Crystal & Space group & Case & Functional & Remark & Result \\
\hline
Si3C4 & C2/m & - & HSE06 & - & calculated band gap 1.5 eV \\
α-AgGaO2 & - & +2.25% equibiaxial strain in (0001) & r2SCAN & - & hole mass (harmonic mean over directions) 0.972 m_e; energy relative to the unstrained cell 11.39 meV/atom; mean in-plane stress, positive in tension 6.664 GPa \\
Kr & Im-3m & - & SevenNet-0+D3(BJ) (machine-learned potential) & - & volume 51 Å³/atom \\
Co6NiSn2Si2 (cobalt nickel tin silicide) & P3m1 & with the lattice vectors of Co6NiGe2Si2 & PBEsol & - & density of states within about 0.4 eV of the Fermi level 0.912 states/eV per atom; spin polarisation near the Fermi level -15.06 %; largest spin moment on one atom 0.558 μB \\
InSn3 & I-42d & - & HSE12+SOC & doubtful: the k-mesh, or the interpolation on it, may be too coarse & density of states within about 0.2 eV of the Fermi level 0.412 states/eV per atom \\
In5Al3P4Sb4 & R3m & - & HSE06 & - & calculated band gap 0.2 eV \\
K2Ti4O9 (potassium titanium oxide) & C2/m & - & r2SCAN & - & electron effective mass 2.53 m_e \\
Hf3ZrSe3Te5 & P3m1 & at 4 GPa & rev-vdW-DF2 & - & density of states within about 0.4 eV of the Fermi level 0.297 states/eV per atom \\